DFT results

Task: estimate the ωB97X-D3(BJ) result for the gas-phase oxidative addition RuCl2(CO)2 + CH4 → RuH(CH3)Cl2(CO)2 (remark: a species has a lower, rearranged form).
Answer: Hirshfeld atomic charge q(Ru) in the product 0.40 e